DFT results

With r2SCAN meta-GGA, we obtain for ordered Ga0.5Al0.5 in Cm an electronic density of states near the Fermi level (within about 0.2 eV) of 0.364 states/eV per atom.